monolayer AlGaSe<sub>3</sub> in the α-In<sub>2</sub>Se<sub>3</sub> structure with atomic sequence Se–Al–Se–Ga–Se from bottom to top, the polar form is the one with its fourfold metal below, in a form with sixfold metals and the middle anion off-centre, on the polar form's lattice by DFT (LDA) (remark: not checked against measurements) -> E − E<sub>polar</sub> -98.57 meV per 5-atom cell
non-crystalline In-Zn oxide of metal composition In:Zn = 2:1, O atom (bonded to 2 In and 2 Zn; 2.90 Å from the defect) at an O vacancy (charge 0; the missing O was bonded to 1 In and 3 Zn; nearest metals Zn at 1.9 Å, In at 2.2 Å, Zn at 2.3 Å, Zn at 2.3 Å and In at 3.3 Å) by HSE06 on r2SCAN geometries (remark: such values missed their lab check; a learned potential made the glass; includes a lasting rearrangement of the glass) -> ¹⁷O quadrupolar coupling constant C_Q 2.28 MHz
low quartz (silica), (C<sub>O</sub> + C<sub>O</sub>) complex, lowest formation energy configuration for each q by DFT-r2SCAN (remark: depends on the cell's size; not checked against measurements) -> linear pressure coefficient of ε(0/-1) − E<sub>VBM</sub> 36 meV/GPa, d(E<sub>C</sub> − E<sub>T</sub>)/dp, 0/-1 level 57 meV/GPa
α-calcium fluoride, (v<sub>F</sub> + Na<sub>Ca</sub>) complex, lowest formation energy configuration for each q by DFT-HSE06 (remark: the supercell may bias an open shell's anisotropy; not checked against measurements) -> Fermi level above E<sub>V</sub> at which the stable charge state changes between +1 and 0, for a hydrostatic volume change of -1.5% 0.723 eV, Fermi level above E<sub>V</sub> at which the stable charge state changes between +1 and 0, for a hydrostatic volume change of +1.5% 0.751 eV, E<sub>v</sub>-referenced +1/0 charge-state transition energy at -2% biaxial strain in the (001) plane, most favourable orientation 0.702 eV, E<sub>v</sub>-referenced +1/0 charge-state transition energy at +2% biaxial strain in the (001) plane, most favourable orientation 0.742 eV, defect level E(+1/0) − E<sub>v</sub> in the most stable orientation, uniaxially stressed along [110] to -1% strain 0.740 eV, defect level E(+1/0) − E<sub>v</sub> in the most stable orientation, uniaxially stressed along [110] to +1% strain 0.741 eV
gaseous GaH(AsH3), name: (arsine)hydridogallium by binary-encounter-Bethe (BEB) theory on G0W0 levels//ωB97X-D3(BJ) (remark: this method missed its lab check) -> maximum total EI cross section 10.1 Å²
the reaction (CH3)3CNH2* → CH3C(CH2)(CH3)NH2* + H* on Rh(111) precovered with 2.5 Me-amd per nm², 1.57 nm² cell, Me-amd: N,N'-dimethylacetamidinate by optB88-vdW//rev-vdW-DF2 (remark: the same calculation in rev-vdW-DF2 missed its lab check on clean surfaces' barriers; any barrier to entering the layer is left out) -> apparent activation barrier, referenced to the gas-phase reactant -0.40 eV
HZO (HfZrO<sub>4</sub>) (space group Pc), (v<sub>O</sub> + Ga<sub>Hf</sub>) complex, O site, 2 Hf + 1 Zr neighbours at a mean 2.11 Å, net moment 0 μB at charge +1 and 1 μB at charge 0, metastable form at charge +1 by DFT-r2SCAN (remark: one charge is never the lowest (negative U); from an extrapolated curve; such barriers missed their lab check, and real ones can be far lower) -> classical barrier to electron trapping by the defect in charge state +1, from configuration-coordinate curves 0.01 eV
the reaction AlH(N(CH3)3)* → AlH* + N(CH3)3* on Al-terminated Ni2Al3(10-11) by optB88-vdW//rev-vdW-DF2 (remark: this method puts whole depositions too far uphill) -> energy change of the surface reaction, each species adsorbed on its own -0.18 eV
tungsten disilicide (WSi<sub>2</sub>), surface step with line direction [001] on the (110) plane, C11b structure, unreconstructed, one layer high by LDA on rescaled PBEsol geometries (remark: not checked against measurements; fitted to a few narrow terraces) -> prefactor A of the repulsive energy per unit length A/w² between steps a distance w apart 805 meV Å
vacuum-separated HfO<sub>2</sub> (111) slab containing 5 cation planes and constructed from the non-centrosymmetric orthorhombic structure (space group Pca2_1), polar along c, each face carrying 4 × 2 F in place of 4 O per 45 Å² by PBEsol on r2SCAN+rVV10 geometries (remark: not checked against measurements; includes the effect of the field from its faces' net charge) -> area-normalized excess energy ΔE/2A (average of both faces, relative to the crystal and free HF and H<sub>2</sub>O at 0 K) -0.872 J/m², total energy referenced to the monoclinic (P21/c) bulk crystal and isolated HF and H<sub>2</sub>O at T = 0 K -184.4 meV per cation
interstitial B at the Σ9 (221)[1-10] symmetric tilt grain boundary in fluorite CoSi2, 1 solute atom per 1.27 nm² by DFT-PBEsol (remark: not checked against measurements; it's nearly two separate defects in one place; on the faces it's nearly two separate defects) -> ΔW<sub>sep</sub> per solute atom (Rice-Wang), as-cleaved solute site, negative for embrittlement -0.31 eV
decomposition of adsorbed SiH<sub>3</sub>CH<sub>3</sub> to adsorbed CH<sub>3</sub> and SiH<sub>3</sub> over Co/Si-terminated CoSi(100) with 13.7 preadsorbed silicon atoms per square nanometer, A = 1.17 nm² by rev-vdW-DF2 (remark: this method missed its lab check on clean surfaces' barriers) -> forward barrier E<sub>a</sub>,fwd, referenced to the adsorbed reactant 1.70 eV, reverse barrier referenced to the products adsorbed separately 2.80 eV, apparent activation barrier, referenced to the gas-phase reactant 1.37 eV
non-crystalline Ga-Zn oxide of metal composition Ga:Zn = 1:1, Ga atom (neighbours O at 1.81, 1.88, 1.90 and 2.25 Å; H at 1.66 Å; nearest metal Zn at 2.75 Å; 1.66 Å from the defect) at an O vacancy holding one H (charge -1; as H on metal; the missing O was bonded to 2 Ga and 1 Zn; nearest metals Zn at 1.7 Å, Ga at 1.9 Å, Zn at 2.5 Å, Zn at 3.0 Å and Ga at 3.1 Å) by DFT-r2SCAN (remark: such values missed their lab check; a learned potential made the glass; metals trap two of the electrons; includes a lasting rearrangement of the glass) -> C_Q(⁷¹Ga) -17.8 MHz, electric-field-gradient (EFG) asymmetry η 0.13
C in place of Si at the CoSi(001) (B20)/TaN(0001) (WC-type, Ta-terminated) coincidence interface, Γ = 1/1.54 atoms/nm², 8:21 interface supercell, twisted by 0°, TaN lattice strained -0.5% and -1.5% by RPBE (remark: the same calculation in r2SCAN missed its lab check; an idealized interface, with no sites tried inside the TaN; the interface was relaxed in a higher electronic state; the host has moments that may be an artifact; the conductor would break within itself first) -> Rice-Wang strengthening energy per solute atom (positive = strengthening, negative = embrittling), solute remaining on the TaN surface 0.43 eV
Ta<sub>5</sub>N<sub>6</sub> (space group P6<sub>3</sub>/mcm), O bound to the N vacancy, O with 5 Ta and 1 N neighbors by DFT-r2SCAN (remark: not checked against measurements; the real crystal is probably full of vacancies, unlike this ideal one) -> vacancy trapping energy of interstitial oxygen neglecting zero-point energy (positive when trapping is favorable) 4.47 eV, E<sub>b</sub> of interstitial O to the vacancy (with ZPE, E<sub>b</sub> > 0 for attraction) 4.51 eV
Bi in the Σ5 (001) twist grain boundary of FCC Cu, most stable site, solute coverage of 1 atom per 0.64 nm² by DFT-r2SCAN -> nearest Cu neighbor distance of the Bi solute 2.73 Å, net Bader charge of the Bi solute 0.16 e, Bi solute Voronoi volume 15.1 Å³
boron nitride (BN) (space group F-43m), (v<sub>N</sub> + C<sub>N</sub>) complex, charge -1, spin 1/2, about Cs symmetry, nucleus: B with 3 N at 1.53 to 1.60 Å, with the most spin by DFT-HSE06 (remark: in a test radical the isotropic part was over 25% off the all-electron value) -> smallest-magnitude ¹¹B A-tensor principal component 171 MHz, middle ¹¹B hyperfine tensor eigenvalue (ordered by magnitude) 173 MHz, principal ¹¹B hyperfine coupling constant with the largest absolute value 234 MHz, core contribution to A<sub>iso</sub>(¹¹B) -24.2 MHz
dangling bond of N3≡Ga• type near the GaN(0001)/Al<sub>2</sub>SiO<sub>5</sub> interface, 0.9 Å into the GaN from interface 1, the Ga face, (0001), of GaN against Al2SiO5, total charge 0, reaction: among the atoms of Ga• + H2, a step that breaks H-H and forms Ga-H by LC-ωPBE (remark: one path at one site in one model; a more direct path may be much lower; not checked against measurements) -> forward activation energy 0.51 eV
gaseous Ga(NH2)(NHtBu)2, name: amidobis(tert-butylamido)gallium by G0W0@ωB97X-D3(BJ)//ωB97X-D3(BJ) (remark: not checked against measurements) -> E<sub>B</sub> of occupied level 14 (numbered from the HOMO, degenerate levels grouped) 15.1 eV, E<sub>B</sub> of occupied level 15 (numbered from the HOMO, degenerate levels grouped) 15.6 eV, E<sub>B</sub> of occupied level 16 (numbered from the HOMO, degenerate levels grouped) 16.0 eV, E<sub>B</sub> of occupied level 17 (numbered from the HOMO, degenerate levels grouped) 16.2 eV, E<sub>B</sub> of occupied level 18 (numbered from the HOMO, degenerate levels grouped) 18.2 eV, E<sub>B</sub> of occupied level 19 (numbered from the HOMO, degenerate levels grouped) 22.2 eV
0/−1 couple of [TiCl(OH)<sub>3</sub>(H<sub>2</sub>O)<sub>2</sub>] in water by r2SCAN-D4/SMD//B3LYP-D4 with 12 explicit outer waters (remark: the method's mean absolute error on like measurements is 0.30 V) -> standard-state reduction potential referenced to SHE -0.83 V
Si2N• center near the Si<sub>3</sub>N<sub>4</sub>/Si(001) interface, 1.6 Å into the amorphous Si3N4 from interface 2, total charge -1, reaction: N-H → bare N + H in a nearby bond by HISS (remark: one path at one site in one model; the bonds that change differ from those named; not checked against measurements) -> energy of the transition state relative to the neutral passivated site alone and an electron at the conduction edge of Si 3.04 eV
Hf (space group P63/mmc), interstitial F, most stable site, F next to 6 Hf, F taken from F2 gas by r2SCAN+rVV10 on rescaled r2SCAN geometries (remark: not checked against measurements) -> E<sub>sol</sub> (no ZPE) -4.02 eV, heat of solution with the ZPE correction calculated in r2SCAN -4.01 eV
gas-phase reaction CoCp(CO)2 + SiF(OSiH3)3 → CoF(CO)2 + Si(OSiH3)3(cyclo[CHCHCHCHCH]), second reactant: a molecular model of a fluoride; surface modeled: silica by transition-state theory with Eckart tunneling on PBE0-D3(BJ)//ωB97X-D3(BJ) (remark: not checked against measurements; another of the model's groups binds in the highest saddle, which may lie too low; needs a change of spin, so may be far slower; another path, which needs no crossing of spins, may set the rate) -> log₁₀ k<sub>∞</sub> at 100 °C (triplet PES, k<sub>∞</sub> in cm³ molec⁻¹ s⁻¹) -38.7, log₁₀ k<sub>∞</sub> at 200 °C (triplet PES, k<sub>∞</sub> in cm³ molec⁻¹ s⁻¹) -33.9, log₁₀ k<sub>∞</sub> at 300 °C (triplet PES, k<sub>∞</sub> in cm³ molec⁻¹ s⁻¹) -30.7, log₁₀ k<sub>∞</sub> at 400 °C (triplet PES, k<sub>∞</sub> in cm³ molec⁻¹ s⁻¹) -28.5
reconstructed adsorbate-free β-Si<sub>3</sub>N<sub>4</sub>(0001), one impact of a neutral 25 eV Ar atom, at normal incidence, aim 0.1 Å from the highest Si, passing 0.10 Å from Si 0.6 Å beneath the top and 1.66 Å from N at the top, slab at T = 0 K, depths relative to the highest host atom (positive below, negative above) by r2SCAN molecular dynamics (remark: one trajectory, not a mean) -> kinetic energy of the projectile at t = 1.2 fs 25.02 eV, kinetic energy of the projectile at t = 7.1 fs 24.94 eV, kinetic energy of the projectile at t = 13 fs 24.18 eV, kinetic energy of the projectile at t = 19.2 fs 20.20 eV, kinetic energy of the projectile at t = 25.2 fs 6.48 eV, kinetic energy of the projectile at t = 31.8 fs 0.51 eV
Ag_i in a-SiCN:H ([H] = 39 at.%), cell average, taking the minimum-energy configuration from each cell by PBEsol on r2SCAN geometries (remark: not checked against measurements; the glass is a bond-switching model) -> (-1/+1) defect level above the top of the valence band 1.69 eV
the aqueous oxidation of the Si-Si bond of SiH2(SiH3)-SiH3 (a cluster model of silicon) by H2O2, 4 further explicit waters, etchant at 1 mol/L, multistep oxidation by LC-ωPBE-D3(BJ)/SMD//B3LYP-D4 (remark: this method missed its lab check; in ωB97M-V/SMD it lies below a neighboring minimum, so is no barrier from that side) -> free energy of TS1 with respect to the isolated reactants at 25 °C (Si–O formation with 2 H transfers) 91.9 kJ mol⁻¹
Al<sub>2</sub>O<sub>3</sub> film on the GaN(0001) substrate, interstitial H (charge -1; 4.2 Å into the amorphous Al2O3 from the interface at the Ga face (0001) of GaN; nearest its centre are H at 0.0 Å, Al at 1.6 Å and Al at 2.1 Å) in a stack by PBEsol on HSE06 geometries (remark: atoms' shifts narrowly missed their lab check; one small model of the interface; the glass has partly ordered) -> initial-state shift in the 2p binding energy of one aluminum atom caused by the defect centered 1.6 Å away -1.14 eV, initial-state shift in the 2p binding energy of one aluminum atom caused by the defect centered 2.1 Å away -0.37 eV, defect-induced chemical shift of the oxygen 1s binding energy (initial state, one atom, lower-valued of 2 environments at 2.3 Å from the defect centre) -0.94 eV, initial-state ΔBE(O 1s) due to the defect (single atom, higher ΔBE of 2 site types 2.3 Å from defect center) -0.77 eV, defect-induced chemical shift of the oxygen 1s binding energy (initial state, one atom, lower-valued of 2 environments at 2.5 Å from the defect centre) -0.91 eV, initial-state ΔBE(O 1s) due to the defect (single atom, higher ΔBE of 2 site types 2.5 Å from defect center) -0.13 eV
reaction Hf(NH<sub>2</sub>)I<sub>3</sub>* + H* → Hf(NH<sub>2</sub>)I<sub>2</sub>* + HI* on the Hf/N-terminated HfN(100) surface by harmonic transition-state theory on r2SCAN+rVV10//rev-vdW-DF2 (remark: the same calculation in rev-vdW-DF2 missed its lab check on barriers; freeing the products takes more than this barrier; a reactant or product has no intact minimum) -> lg(k<sub>f</sub>/s⁻¹) at 200 °C, site-normalised, unit coverages -18.2, lg(k<sub>f</sub>/s⁻¹) at 300 °C, site-normalised, unit coverages -12.6, lg(k<sub>f</sub>/s⁻¹) at 400 °C, site-normalised, unit coverages -8.7
cristobalite-like germanium diselenide (space group I-42d), Cu<sub>Ge</sub> defect by DD-RSH-CAM -> d<sub>NN</sub>(Cu–Se) at q = +3 2.47 Å, off-center distance of the Cu dopant, charge state +3 2.46 Å, d<sub>NN</sub>(Cu–Se) at q = +2 2.39 Å, off-center distance of the Cu dopant, charge state +2 1.90 Å, d<sub>NN</sub>(Cu–Se) at q = 0 2.31 Å, off-center distance of the Cu dopant, charge state 0 1.12 Å
La,H-codoped polar orthorhombic HfO<sub>2</sub> (Pca2₁) with La on 3.12% of cation sites and H on 1.56% of anion sites, fully relaxed Hf<sub>31</sub>LaO<sub>63</sub>H supercell, one special quasi-random structure by r2SCAN+rVV10 -> average volume per cation 33.41 Å³, mean polar displacement of the anions from their fluorite sites 0.283 Å
transfer of the cyclopentadienyl ring from adsorbed CpAl(N(CH<sub>3</sub>)<sub>2</sub>)2 to the Al/Ru-terminated RuAl(110) surface to leave adsorbed Al(N(CH<sub>3</sub>)<sub>2</sub>)2 by harmonic transition-state theory on r2SCAN+rVV10//rev-vdW-DF2 (remark: the same calculation in rev-vdW-DF2 missed its lab check on barriers; the slab's lower magnetic state isn't used) -> log10(k<sub>rev</sub>/s⁻¹) at 300 °C, per site at unit coverages 7.2, log10 of the probability of reaction per surface impingement from the gas at 300 °C 0.0
ethyl-to-ethylidene step CpRu(CO)2Et* → CpRu(CO)2(CHCH3)* + H* on Ru(10-15) with a precoverage of 4.1 C<sub>2</sub>H<sub>5</sub> per square nanometre, A = 1.69 nm² by r2SCAN+rVV10//rev-vdW-DF2 (remark: the same calculation in rev-vdW-DF2 missed its lab check on clean surfaces' barriers; any barrier to entering the layer is left out) -> apparent activation barrier, referenced to the gas-phase reactant -2.45 eV